DFT results

According to DFT (r2SCAN), wollastonite (CaSiO3) (space group P-1) has a minimum silicon–oxygen bond distance d_min of 1.59 Å and a minimum calcium–oxygen bond distance d_min of 2.27 Å.